Formula  Space group  Case  Functional  Remark  WF [eV]
CrAgSrTe3  P21/m  (001) surface plane, film 9.4 angstroms in thickness  r2SCAN+rVV10  -  5.3
ordered TiTa0.5Nb1.5  P-1  (001) surface plane, film 13.8 angstroms in thickness  vdW-DF-cx  -  4.2
PuOBr  P4/nmm  (100) surface plane, film 8.1 angstroms in thickness  PBEsol+SOC  doubtful  3.5
BiIn5Ag2Ni2  P3m1  (11-20) surface plane, film 6.8 angstroms in thickness  HSE06  -  4.2
InGeTe3  P21/m  (010) surface plane, film 4.2 angstroms in thickness  r2SCAN  -  5.4
Al2Ni2Ru3Ti3  Amm2  (010) surface plane, film 4.1 angstroms in thickness  PBEsol  -  4.4
LaGa3  C2/m  (010) surface, 10.6 Å film  r2SCAN  -  3.8
Zn2Ni3Ti  P-3m1  (10-10) surface plane, film 3.5 angstroms in thickness  BEEF-vdW  -  3.9
AlAgZr  P-62m  (10-10) surface plane, film 5.9 angstroms in thickness  optPBE-vdW  -  4.0
NiSc2La  P4/mmm  (110) surface plane, film 6.9 angstroms in thickness  r2SCAN  -  3.0
Bi3PtBa  Pmn21  (010) surface plane, film 13.1 angstroms in thickness  vdW-DF3-opt2  -  3.4
Al4NiPtRu2  R-3m  (11-20) surface plane, film 8.4 angstroms in thickness  HSE03  -  4.9
Ta6Zn7  R-3m  (10-11) surface, 4.3 Å film  r2SCAN  -  4.2
Al2Ga3Y  P-3m1  (10-10) surface plane, film 7.8 angstroms in thickness  HSE06  -  4.3
PtSnGe  F-43m  (110) surface plane, film 4.4 angstroms in thickness  r2SCAN+SOC  -  4.5
Pd3CoFe2  P4/mmm  (110) surface plane, film 7.5 angstroms in thickness  r2SCAN  -  4.5
In3Te  Pnma  (001) surface, 9.7 Å film  r2SCAN  -  4.0
AlCuAuMn  F-43m  (110) surface plane, film 4.3 angstroms in thickness  PBEsol+SOC  -  4.6
Pt2MgCa2  -  thin (100)-oriented layer, thickness ≈ 9 Å, Ba substituted for the outermost Ca  MGGAC  -  2.4
NiPt6Co2  Fmmm  (010) surface plane, film 5.6 angstroms in thickness  r2SCAN  -  5.3
AlZn2Cu5  I4/mmm  (100) surface plane, film 3.7 angstroms in thickness  HSE12s  doubtful  4.2
CaIn2SnBi2  Pmc21  (110) surface, 8.6 Å film  PBEsol  -  3.6
RhPtGe  F-43m  (110) surface, 10.1 Å film  r2SCAN+SOC  -  4.9
Ni2ScSb  Fm-3m  (110) surface plane, film 4.4 angstroms in thickness  PBEsol  -  3.7